| Formula | Symmetry | Case | Functional | Remark | Result |
|---|---|---|---|---|---|
| Ni2Si | Pnma, #62 | Ge_{Ni}, Wyckoff 4c site of Ni, shortest interatomic distance 2.29 Å (to Si) | PBEsol | not checked against measurements | formation energy above that of the most favorable Ge site, at the Ni-rich extreme where the formation energy of a native defect falls to zero 3.50 eV; formation energy above that of the most favorable Ge site, at the Si-rich extreme where the formation energy of a native defect falls to zero 0.24 eV; formation energy relative to the most stable Ge site, at the midpoint of the chemical potential range 1.87 eV |
| TiSi2 | Fddd, #70 | Ge_{Ti}, a shortest, b intermediate, c longest | PBEsol | not checked against measurements | formation energy above that of the most favorable Ge site, at the Ti-rich extreme where the formation energy of a native defect falls to zero 5.26 eV; formation energy above that of the most favorable Ge site, at the Si-rich extreme where the formation energy of a native defect falls to zero 0.00 eV; formation energy relative to the most stable Ge site, at the midpoint of the chemical potential range 2.61 eV |
| MoSi2 | I4/mmm, #139 | Ge_{Mo} | RPBE | not checked against measurements; may not be converged with the cell's size | formation energy above that of the most favorable Ge site, at the Mo-rich extreme where the formation energy of a native defect falls to zero 8.15 eV; formation energy above that of the most favorable Ge site, at the Si-rich extreme where the formation energy of a native defect falls to zero 0.12 eV; formation energy relative to the most stable Ge site, at the midpoint of the chemical potential range 4.14 eV |
| NbSi2 | P6222, #180 | Ge_{Si} | RPBE | not checked against measurements | formation energy above that of the most favorable Ge site, at the Nb-rich extreme where the formation energy of a native defect falls to zero 0.00 eV; formation energy above that of the most favorable Ge site, at the Si-rich extreme where the formation energy of a native defect falls to zero 0.06 eV; formation energy relative to the most stable Ge site, at the midpoint of the chemical potential range 0.00 eV |
| RhSi | Pnma, #62 | Ge_{Si} | r2SCAN | not checked against measurements | formation energy above that of the most favorable Ge site, at the Rh-rich extreme where the formation energy of a native defect falls to zero 0.00 eV; formation energy above that of the most favorable Ge site, at the Si-rich extreme where the formation energy of a native defect falls to zero 0.21 eV; formation energy relative to the most stable Ge site, at the midpoint of the chemical potential range 0.00 eV |
| RuSi | Pm-3m, #221 | Ge_{Ru} | r2SCAN | not checked against measurements | formation energy above that of the most favorable Ge site, at the Ru-rich extreme where the formation energy of a native defect falls to zero 3.23 eV; formation energy above that of the most favorable Ge site, at the Si-rich extreme where the formation energy of a native defect falls to zero 1.77 eV; formation energy relative to the most stable Ge site, at the midpoint of the chemical potential range 2.50 eV |
| VSi2 | P6222, #180 | Ge_{Si} | PBEsol | not checked against measurements | formation energy above that of the most favorable Ge site, at the V-rich extreme where the formation energy of a native defect falls to zero 0.00 eV; formation energy above that of the most favorable Ge site, at the Si-rich extreme where the formation energy of a native defect falls to zero 0.00 eV; formation energy relative to the most stable Ge site, at the midpoint of the chemical potential range 0.00 eV |
| NiAl | Pm-3m | Ge on Ni's site | r2SCAN | not checked against measurements | formation energy above that of the most favorable Ge site, at the Ni-rich extreme where the formation energy of a native defect falls to zero 2.55 eV; formation energy above that of the most favorable Ge site, at the Al-rich extreme where the formation energy of a native defect falls to zero 0.50 eV; formation energy relative to the most stable Ge site, at the midpoint of the chemical potential range 1.53 eV |
| ZrSi2 | Cmcm, #63 | Ge_{Si}, Si site, Wyckoff 4c, nearest neighbor Si, dNN = 2.60 Å | r2SCAN | not checked against measurements | formation energy above that of the most favorable Ge site, at the Zr-rich extreme where the formation energy of a native defect falls to zero 0.00 eV; formation energy above that of the most favorable Ge site, at the Si-rich extreme where the formation energy of a native defect falls to zero 0.00 eV; formation energy relative to the most stable Ge site, at the midpoint of the chemical potential range 0.00 eV |